Simulation summary

Sc2Pd (#227) was studied in r2SCAN meta-GGA, where its Vzz(Pd) equals 0.53 ×10²¹ V/m², its quadrupole asymmetry parameter for palladium equals 0.00, its magnitude of e²qQ/h at the Pd site equals 8.43 MHz and its highest nuclear quadrupole resonance frequency of palladium equals 2.53 MHz.